First-principles data

At the r2SCAN meta-GGA level, BaLuCuS$_{3}$ (space group No. 63) shows an energy separation ΔE to the next valence band of 0.04 eV.
At the r2SCAN meta-GGA level, Cs4KF5 (space group I4/m) shows an energy separation ΔE to the next valence band of 0.00 eV.